First-principles data

Q: What does PBE0-D3(BJ)//ωB97X-D3(BJ) give for the product complex of the gas-phase ligand exchange Rh(hfac)(CO)2 + AlH3 → RhH(CO)2 + AlH2(hfac) (singlet; hfac: hexafluoroacetylacetonate) (remark: not checked against measurements)?
A: The H(298 K) − ΣH(free reactants, 298 K) is -266.5 kJ mol⁻¹.

Q: What does r2SCAN+rVV10 give for initially unpassivated copper (110) surface with chlorine adsorbed to an areal density of 16.7 atoms/nm² (0.72 nm² cell) (remark: a rebuilt layer, which a real surface needn't reach; from a provisional projection)?
A: The back-bond strength as mean ICOHP before modification, Cu–Cu bonds that stay intact at surface Cu bonding to 1 added Cl is -0.83 eV and the mean ICOHP of the intact Cu–Cu back bonds after modification, for surface Cu bonded to 1 added Cl is -0.84 eV.

Q: What does r2SCAN ΔSCF on r2SCAN+rVV10 geometries give for a Cl atom (bonded to Hf; accepting an H bond from O; one of 4 alike) of intact adsorbed HfCl4 on α-cristobalite SiO2 (101) with a trimethylsiloxy grafting density of 2.4 nm⁻² and a surface OH density of 2.4 nm⁻² (coverage 0.61 per nm²) (remark: not checked against measurements; one of several forms of this termination)?
A: The Cl 2p3/2 XPS chemical shift referenced to the Cl atom bonded to Hf in the free HfCl4 molecule is -2.02 eV, the initial-state term of ΔEB(Cl 2p3/2) relative to Cl attached to Hf in HfCl4 gas is -1.07 eV and the final-state term of ΔBE(Cl 2p3/2) vs. gas-phase HfCl4 (reference Cl bonded to Hf) is -0.95 eV.

Task: estimate the r2SCAN+rVV10//rev-vdW-DF2 result for the reaction SiClN(C(CH3)(NCH(CH3)2))(CH(CH3)2)* → iPr-amd* + SiCl* on Co/Si-terminated CoSi(100) (iPr-amd: N,N'-diisopropylacetamidinate) (remark: the same calculation in rev-vdW-DF2 missed its lab check; the slab's lower magnetic state isn't used).
Answer: barrier height from the adsorbed reactant to the transition state 0.14 eV

Q: What does PBEsol on r2SCAN geometries give for one impact of a neutral 5 eV Ar atom on graphite (0001) (incident at 60° from the normal, on a line that passes 1.38 Å from C at the top and 1.31 Å from C at the top, slab at 0 K, at the moment of the greatest force on the projectile) (remark: not checked against measurements; one trajectory, not a mean)?
A: The potential energy with respect to the substrate at rest and the projectile at infinite separation is 0.88 eV.

Task: estimate the harmonic transition-state theory on optB88-vdW//rev-vdW-DF2 result for the surface reaction SiH3SiH2SiH2(a) → SiH3SiH2(a) + SiH2(a) on Si-terminated MnP-structured RhSi(011) (axes b < a < c) (remark: the same calculation in rev-vdW-DF2 missed its lab check on barriers; the saddle has no imaginary mode on a rigid slab).
Answer: log10 of the forward rate constant in s⁻¹ at 200 °C 8.5, log10 of the forward rate constant in s⁻¹ at 300 °C 9.3 and log10 of the forward rate constant in s⁻¹ at 400 °C 10.0

Q: What does HISS give for an O vacancy with added 2 H near the interface of amorphous HfO2 on amorphous In2O3 (0.6 Å into the amorphous In2O3 from interface 1) (remark: one site in one model; a lower structure may be missing; the passivant doesn't stay bonded at the defect; includes a wider rearrangement of the stack; not checked against measurements)?
A: The passivation reaction energy at the midgap Fermi level of amorphous In2O3, chemical potential set by H2 molecules (negative if exothermic) is -6.33 eV.

Q: What does rev-vdW-DF2 give for the reaction Al(C2H5)F* → Al(C2H5)* + F* on Al-terminated RuAl(100)?
A: The TS Al···F distance (bond cleavage) is 3.69 angstrom, the imaginary frequency of the transition state (magnitude, rigid slab) is 45 cm-1, the transition-state net Bader charge of the adsorbate is -1.34 e and the ZPVE correction to the forward barrier height is -0.05 eV.

Q: What does DFT (PBEsol) give for Pd_6 cluster on the clean Ti-terminated TiN(111) surface (lowest flat-lying form) (remark: the slab's magnetism may be an artefact)?
A: The minimum Pd-Pd interatomic distance in the cluster is 2.79 angstrom, the min. distance to a surface titanium atom is 2.51 angstrom, the Σq_Bader over the cluster atoms is -4.41 e, the μ_spin(cluster), Hirshfeld is 0.0 Bohr magnetons and the adhesion energy relative to the free cluster frozen in its supported geometry (positive = bound) is 22.23 eV.

Q: What does optB86b-vdW give for a bilayer of MoSSe (Se-Mo-S from the bottom) on WSe2 midway between AbA BcB and AbA CaC stacking (sites lettered from the bottom, anions in capitals, strained to a common lattice) (remark: not checked against measurements)?
A: The electrostatic potential offset between vacuum plateaus (top minus bottom) is -773.7 mV.

Task: estimate the ωB97M-V//ωB97X-D3(BJ) result for the gas-phase dissociative electron attachment e⁻ + ZrCl(OMe) → ZrCl + OCH3⁻ (remark: not checked against measurements; a ground state's spin is unsure).
Answer: 0 K thermochemical threshold energy 3.71 eV

Task: estimate the r2SCAN-D4//ωB97X-D3(BJ) result for the NH2⁺ + SnH3 + 2e⁻ fragmentation channel of gas-phase SnH3(NH2) under electron impact (remark: not checked against measurements).
Answer: 0 K thermochemical threshold energy 13.99 eV

Task: estimate the optB88-vdW//rev-vdW-DF2 result for the reaction H2* → 2 H* on Ru(0001) precovered with 2.0 tmm per nm² (1.02 nm² cell, tmm: trimethylenemethane) (remark: not checked against measurements).
Answer: ΔEr (each adsorbed species calculated separately) -0.77 eV

Q: What does a collision-limit estimate on ωB97M(2)//PBE0-D3(BJ) give for the gas-phase reaction TiCp2Cl2 → TiCpCl2 + Cp (remark: not checked against measurements)?
A: The upper-bound log10 k(p→∞) at 200 °C, with k in s⁻¹ is -7.8, the upper-bound log10 k(p→∞) at 300 °C, with k in s⁻¹ is -2.7 and the upper-bound log10 k(p→∞) at 400 °C, with k in s⁻¹ is 0.8.

Q: What does r2SCAN+rVV10 give for w-GaN:Sc with Sc at 8.33% of cation sites ((0001) film at -3% biaxial strain, one quasi-random Ga44Sc4N48 cell, uniform polarization reversal through the layered hexagonal structure)?
A: The half of the polarisation reversal 2P_s along the c-axis is 143.7 μC/cm², the average displacement of the anions with respect to the cations is 1.380 angstrom and the path-averaged effective charge of an anion is -2.87 e.

Task: estimate the HSE06 ΔSCF on r2SCAN geometries result for a zinc substitutional on magnesium (Zn_Mg) in MgO in Fm-3m (charge 0, atom: Mg with 6 O at 2.10 Å, 3.0 Å from the defect) (remark: such values missed their lab check, which had only other elements; the frozen core may make Mg's shifts 10 to 20% too large).
Answer: Mg 2p core-level binding energy shift from the defect-free crystal 0.02 eV

Task: estimate the DD-PBE0 on HSE06 geometries result for a substitutional germanium impurity next to chromium in an interstitial position (Ge_Si–Cr_i) in diamond cubic Si (charge +1, spin 5/2, about C2v symmetry, nucleus: Ge with 4 Si at 2.39 to 2.47 Å and 1 Cr at 2.78 Å, part of the defect, 2.78 Å from the atom with the most spin).
Answer: site spin magnetisation (Voronoi-cell integration) 0.055 electrons

Task: estimate the binary-encounter-Bethe (BEB) theory on Hartree-Fock orbitals with an ωB97M-V threshold result for gaseous Pt(CO)4 (name: tetracarbonylplatinum) (remark: not checked against measurements; Hartree-Fock's electronic state may differ from DFT's).
Answer: kiz (Maxwellian, Te = 2 eV) 4.7e-16 m³/s, kiz (Maxwellian, Te = 3 eV) 3.1e-15 m³/s, kiz (Maxwellian, Te = 5 eV) 1.8e-14 m³/s and kiz (Maxwellian, Te = 10 eV) 9.4e-14 m³/s

Q: What does a collision-limit estimate on CCSD(T)//PBE0-D3(BJ) give for the gas-phase reaction Ta(NEt)(NH2)3 → Ta(NEt)(NH2)2 + NH2 (remark: not checked against measurements)?
A: The upper-bound log10 k(p→∞) at 200 °C, with k in s⁻¹ is -28.4, the upper-bound log10 k(p→∞) at 300 °C, with k in s⁻¹ is -20.4 and the upper-bound log10 k(p→∞) at 400 °C, with k in s⁻¹ is -14.8.

Task: estimate the r2SCAN+rVV10 result for the polar Pca2₁ phase of HfO2 with 6.25 cat.% Sr and compensating vacancies on 3.12% of O sites ((001) film at -2% biaxial strain, one quasi-random Hf30Sr2O62 cell).
Answer: mean Bader charge on Sr atoms 1.59 e, mean Bader charge on Hf atoms 2.71 e and mean Bader charge on O atoms -1.36 e

Task: estimate the RPBE//rev-vdW-DF2 result for the reaction PF2O* → PF2* + O* on Rh(111) (remark: not checked against measurements).
Answer: ΔEr (each adsorbed species calculated separately) 0.36 eV

Task: estimate the HSE06 hybrid DFT result for vanadium and nitrogen co-doped monoclinic ZrO2 (P21/c) with cation-site and anion-site dopant fractions of 12.5% and 6.25% respectively (stress-free, one quasi-random Zr28V4O60N4 cell) (remark: not checked against measurements).
Answer: tr(ε∞)/3 4.76

Task: estimate the harmonic transition-state theory on r2SCAN+rVV10//rev-vdW-DF2 result for cyclo[CCHCH(O)CHCHCH]_ad + O_ad → cyclo[CCCH(O)CHCHCH]_ad + OH_ad on the (211) surface of Ir (remark: the same calculation in rev-vdW-DF2 missed its lab check on barriers).
Answer: common logarithm of the rate constant of the forward reaction in s⁻¹ per site, at 200 °C and unit coverages -2.3, common logarithm of the rate constant of the forward reaction in s⁻¹ per site, at 300 °C and unit coverages 0.4, common logarithm of the rate constant of the forward reaction in s⁻¹ per site, at 400 °C and unit coverages 2.3 and log10 of the reverse rate constant in s⁻¹ at 300 °C, per site at unit coverages -2.4

Q: What does DD-RSH-CAM give for a cadmium substitutional on tin (Cd_Sn) in romarchite (OSn) (remark: this method missed its lab check)?
A: The only thermodynamically stable charge state is 0.00 e.